- In2STe2 in Imm2, (100) facet, 4.4 Å slab: HSE12 (remark: doubtful: it includes the strain energy of another functional's geometry) surface formation energy 0.2 J/m2
- Ni6Ge2Si in P-62m, (10-10) facet, 16.7 Å slab: DFT-PBEsol electron work function 4.9 eV
- C15 TiCo2 in Fd-3m, point defect Nb_Co, 1 of 16 replaced: DFT-PBEsol mean density of states in a window of roughly ±0.4 eV centred on EF 1.372 states/eV per atom
- Zr2Cu2Zn in P4/mbm, Hg substituting for Zn, 1 in 6: DFT-PBEsol substitution energy -0.3 eV
- LiSrBi in P4/nmm, (100) facet, 12.0 Å slab: DFT-PBEsol surface formation energy 0.7 J/m2
- Ba3Ta2TiO9 in P-3m1: DFT-PBEsol mean density of states in a window of roughly ±0.4 eV centred on EF 0.231 states/eV per atom, energy relative to the composition-weighted average of BaTiO3 and BaTaO3 in their Pm-3m forms -38.95 meV/atom
- Mg2Cr2O7 in C2/m: DFT-r2SCAN unit-cell edge length a 6.115 angstrom, unit-cell edge length b 8.717 angstrom, cell length c 4.916 angstrom, density ρ 3.413 g cm⁻³, average nearest-neighbor distance 1.766 angstrom, conventional-cell β 100.7 degrees
- MnNi2 in I41/amd, (001) surface, 10.8 Å film: HSEsol (remark: doubtful: it includes the strain energy of another functional's geometry) surface formation energy 1.7 J/m2
- SnGeSe3 in P-31m, atomically thin sheet, layer count 1: DFT-HSE06 electron work function 5.4 eV
- tetragonal Pt2Si, point defect Co_Pt, 1 of 16 replaced: DFT-PBEsol (remark: doubtful: the cell's symmetry or starting geometry may have kept it from a lower structure) substitution energy 0.6 eV
- Li4CuNCl2 in Immm, (100) facet, 9.0 Å slab: DFT-HSE06 calculated band gap 0.6 eV
- Au2Zn3 in Fdd2, (100) facet, 6.9 Å slab: DFT-r2SCAN electron work function 4.6 eV
- Sc2InAlN4 in R3m, point defect C_N (next to 3 Al and 3 In), 1 of 16 replaced: r2SCAN+rVV10 (remark: doubtful: the moment doesn't fit the electron count, so bands are partly filled on this k-mesh) total magnetization of the cell 0.792 μB, largest local magnetic moment (spin contribution) 0.311 μB
- Ca4GeS5, (100)-oriented film, roughly 9 angstroms thick, using the ordered phase's crystallographic axes, outermost calcium atoms replaced by zinc: DFT-HSE06 CBM depth below vacuum 2.8 eV
- Au2Cu3InSn6 in Cm, neutral Au-on-Cu antisite (next to 1 Cu, 1 In and 6 Sn), 36-atom cell: DFT-r2SCAN mean outward displacement of first-shell atoms from the defect site 0.100 angstrom, maximum host-atom displacement 0.127 angstrom
- AgSbTe2 in P-3m1: TM mean density of states in a window of roughly ±0.4 eV centred on EF 0.498 states/eV per atom
- ZnSnO3 in Pnc2, (010) facet, 3.9 Å slab: HISS calculated band gap 3.1 eV; vs expt.: ZnSnO3 (phase not stated): band gap = 3.5 eV (1e+20 carriers per cm³)
- NaRhF6 in Fm-3m, (001) facet, 4.2 Å slab: DFT-r2SCAN average nearest-neighbor distance 1.907 angstrom, vertical distance between the film's topmost and bottommost nuclei 3.643 angstrom, minimum atomic pair distance r_min 1.821 angstrom
- ZrInSb2 in Amm2, (010) facet, 7.9 Å slab: r2SCAN+SOC surface formation energy 0.8 J/m2
- ScNi2Ge2 in I4/mmm: SevenNet-l3i5 (machine-learned potential) Voigt–Reuss–Hill shear modulus 23.46 GPa, isotropic Young's modulus in the Voigt–Reuss–Hill (VRH) scheme 65.93 GPa, stiffness matrix element C11 127.3 GPa, stiffness matrix element C12 99.34 GPa, stiffness matrix element C13 110.7 GPa, stiffness matrix element C33 173.3 GPa
- TaMoS3Se in P-3m1, neutral point defect V_Se, 36-site supercell, all Δμ = 0 relative to the elemental phases: rVV10 E_form 2.2 eV
- MnAuO3 in P21/m, neutral point defect H_i, supercell of 30 atoms: DFT-PBEsol (remark: not the ground state; doubtful: it relaxed to a cell whose proportions differ from the given one's by over 8%) total magnetization of the cell 23 μB, largest local magnetic moment (spin contribution) 3.139 μB
- CsAsF4 in C2, (100) surface, 11.4 Å film: HSEsol+SOC calculated smallest direct gap 6.307 eV
- Zr4NiCu in P4/mcc, (101) facet, 8.0 Å slab: DFT-HSE06 electron work function 3.5 eV